Relaxed structures from a DFT study of interstitial H at the (112)[1-10] symmetric tilt grain boundary in θ-CuAl2

They can include metastable forms and reference structures, such as a clean host or a free molecule. Learned potentials proposed many of the starting structures, and made any amorphous part.

A slab (Al92Cu46H), relaxed in r2SCAN with the first 26 atoms held:
139
Lattice="8.4873 4.8752 0 0 9.7504 0 0 0 36.73" pbc="T T F"
Al 4.653 9.861 16.33
Cu 5.326 12.283 16.344
Cu 1.134 2.365 16.442
Cu 1.128 7.278 16.404
Cu 5.34 7.372 16.353
Al 7.498 8.501 16.944
Al 7.402 13.268 17.236
Al 3.289 3.054 17.622
Al 3.202 7.982 17.62
Al 0.022 5.878 18.091
Al 8.321 5.877 18.073
Cu 2.542 5.522 18.235
Cu 2.274 10.495 18.33
Al 5.314 6.227 18.544
Cu 5.461 8.673 18.502
Al 5.428 11.358 18.605
Al 1.071 3.484 19.176
Al 1.094 8.432 19.334
Cu 7.394 7.242 19.864
Cu 7.496 12.094 19.878
Cu 3.29 2.313 19.969
Cu 3.291 7.186 19.957
Al 6.75 4.679 20.083
Al 3.899 9.619 20.14
Al 6.899 9.654 20.135
Al 3.986 4.658 20.159
Al 3.206 8.314 6.544
Al 3.201 3.482 6.977
Cu 3.199 6.042 7.181
Al 7.556 6.23 7.542
Al 7.324 11.102 7.536
Al 1.127 4.962 7.656
Al 5.26 4.968 7.69
Cu 1.134 7.435 7.792
Cu 5.271 7.443 7.806
Cu 1.138 2.538 7.919
Cu 5.265 12.294 7.929
Al 1.75 9.945 7.955
Al 4.642 9.949 7.976
Al 7.391 8.648 8.603
Al 7.492 13.518 8.594
Al 3.204 7.393 9.35
Al 3.205 2.399 9.469
Cu 1.094 3.789 10.004
Cu 5.314 3.794 10.023
Al 0.334 6.221 10.021
Al 6.065 6.237 10.045
Cu 1.069 8.616 10.009
Cu 5.326 8.626 10.04
Al 0.317 1.347 10.062
Al 6.085 11.108 10.079
Al 3.203 5.054 10.68
Al 3.196 9.833 10.71
Al 7.442 8.579 11.435
Al 7.439 13.452 11.435
Al 1.839 2.514 12.096
Cu 1.077 4.947 12.101
Cu 5.318 4.961 12.129
Al 1.843 7.389 12.087
Al 4.543 7.404 12.112
Cu 1.066 9.821 12.105
Cu 5.323 9.841 12.145
Al 4.559 12.284 12.119
Al 7.44 6.227 12.747
Al 7.441 11.098 12.754
Al 3.197 4.882 13.522
Al 3.193 9.729 13.519
Al 0.258 3.646 14.15
Cu 1.066 1.269 14.181
Al 6.098 3.705 14.209
Cu 1.061 6.145 14.173
Cu 5.324 6.172 14.212
Al 0.272 8.526 14.164
Al 6.088 8.587 14.226
Cu 5.316 11.037 14.229
Al 3.189 2.526 14.851
Al 3.193 7.406 14.863
Al 7.441 5.949 15.543
Al 7.454 10.95 15.558
Al 1.779 4.775 16.071
Al 1.818 9.681 16.084
Al 4.599 4.947 16.24
Al 1.145 1.107 20.707
Al 1.181 5.892 20.693
Al 5.377 7.303 21.401
Al 5.401 12.122 21.378
Cu 7.511 6.044 22.044
Al 2.47 3.541 22.134
Cu 3.278 6.019 22.127
Al 2.49 8.419 22.139
Al 8.305 8.432 22.096
Cu 3.273 10.9 22.145
Cu 7.546 10.931 22.105
Al 8.309 13.329 22.07
Al 5.396 4.732 22.733
Al 5.404 9.619 22.79
Al 1.155 1.228 23.534
Al 1.159 6.113 23.538
Cu 7.53 4.851 24.131
Al 4.026 2.394 24.23
Cu 3.251 4.823 24.207
Al 4.03 7.277 24.228
Al 6.763 7.274 24.181
Cu 3.288 9.699 24.217
Cu 7.534 9.703 24.174
Al 6.733 12.149 24.163
Al 1.152 3.568 24.886
Al 1.179 8.472 24.884
Al 5.371 4.905 25.484
Al 5.41 9.811 25.627
Al 8.395 6.101 26.212
Al 8.288 10.992 26.23
Cu 7.539 13.344 26.191
Cu 3.262 3.63 26.326
Al 2.519 6.105 26.295
Cu 3.274 8.52 26.348
Cu 7.505 8.522 26.277
Al 2.604 10.961 26.326
Al 5.347 7.28 26.946
Al 5.394 12.147 26.991
Al 1.136 3.578 27.737
Al 6.525 4.965 27.843
Al 1.049 8.602 27.761
Cu 7.439 7.226 28.355
Cu 3.319 7.241 28.531
Al 7.263 9.727 28.468
Cu 3.314 2.351 28.561
Al 3.451 4.792 28.553
Al 3.401 9.659 28.639
Cu 7.428 12.286 28.599
Al 1.102 6.123 28.746
Al 1.055 1.22 29.031
Cu 5.423 8.528 29.487
Cu 5.365 3.688 29.569
Al 5.365 11.062 29.699
Al 5.231 6.174 29.923
Al 7.59 4.626 30.259
Al 7.453 7.304 30.77
H 8.108 8.056 31.998
